crystal & space group & system & method & remark & result \\
\hline
reaction Ru(dmpd)2* → Ru(CH$_3$C(CH)CHC(CH$_2$)CH$_3$)(dmpd)* + H* on Ru(10-15) precovered with 5.9 CO per nm² & - & 1.69 nm² cell, dmpd: 2,4-dimethylpentadienyl & harmonic transition-state theory on rev-vdW-DF2 & this method missed its lab check on clean surfaces' barriers; may be too fast, as any rise to the separated fragments isn't counted & log10 of the forward rate constant in s⁻¹ (200 °C) 12.9; log10 of the forward rate constant in s⁻¹ (300 °C) 12.9; log10 of the forward rate constant in s⁻¹ (400 °C) 12.9 \\
H_i point defect near the interface of a-Al$_2$O$_3$ on a-SiO$_2$ & - & d = 0.7 Å from interface 1 into a-SiO$_2$, bonding: 1 O (q = +1), 2 Al (q = -1) & TASK & one site in one model; its depth differs with its charge; the same calculation in HSE06 missed its lab check & effective correlation energy U (charge 0) -3.36 eV \\
In-Ga-Zn oxide (amorphous, 2:1:2 metal atomic ratio) & - & In atom (bonded to 6 O at 2.06 to 2.56 Å), pristine, quenched model 7 & LAK on r2SCAN geometries & such values missed their lab check, which had only other elements; a learned potential made the glass & quadrupole coupling C_Q of ¹¹⁵In 230 MHz \\
Y/H co-substituted polar orthorhombic Hf$_{0.5}$Zr$_{0.5}$O$_2$, Y at 6.25% of the cation sublattice and H at 3.12% of the anion sublattice & - & zero stress, single Hf$_{15}$Zr$_{15}$Y$_2$O$_{62}$H$_2$ SQS cell, homogeneous polarization switching with polar and spacer layers interchanged & r2SCAN+rVV10 & this method missed its lab check; another path to the same state is lower; real films switch at far lower fields & intrinsic coercive field from the path's steepest slope (forward) 17.3 MV/cm; intrinsic coercive field from the path's steepest slope (backward) 12.4 MV/cm \\
gold dialuminide (AuAl$_2$) & Fm-3m & argon interstitial defect ($\mathrm{Ar_{i}}$), alternative low-energy site, Ar kicks out a host Al atom and occupies its site, coordinated by 4 Au and 7 Al, 0.39 Å from the nearest ideal Al position, with host Al displaced off-lattice & r2SCAN & not checked against measurements & relative energy (above r2SCAN's most stable site, which has Ar next to 8 Al and 6 Au; without zero-point energy) 0.09 eV \\
the gas-phase protolysis Ru(C2H5)Cp(CO)2 + HBr → Ru(C2H5)Br(CO)2 + CpH & - & - & transition-state theory with Eckart tunneling on ωB97M-V//ωB97X-D3(BJ) & this method missed its lab check on rates & log10 of the reaction probability per collision (100 °C, high-pressure limit) -21.6; log10 of the reaction probability per collision (200 °C, high-pressure limit) -18.0; log10 of the reaction probability per collision (300 °C, high-pressure limit) -15.6; log10 of the reaction probability per collision (400 °C, high-pressure limit) -13.9 \\
ZrO$_2$ + 3.12 at.% Be (cation basis), orthorhombic Pbca, antipolar, with 1.56% of O sites empty to balance the dopant charge & - & lattice-matched to the polar phase's (111) plane under +2% biaxial strain, own minimum-energy orientation, cation disorder from a single Zr$_{31}$BeO$_{63}$ SQS & LDA & not checked against measurements & energy relative to the polar Pca21 film 11.0 meV per formula unit \\
4H-SiC & P63mc & P on Si's site next to vanadium (V, which isn't a vacancy) on Si's site, 4H polytype, charge 0, spin 1, on the quasi-cubic site of Si and the quasi-cubic site of Si, about C1 symmetry, nucleus: Si with 4 C at 1.84 to 1.90 Å, 3.09 Å from the atom with the most spin & HSE06 & - & net spin on the atom (in its Voronoi cell) 0.009 electrons; net s spin on the atom (in its PAW sphere) 0.004 electrons; net p spin on the atom (in its PAW sphere) 0.004 electrons; net d spin on the atom (in its PAW sphere) -0.001 electrons \\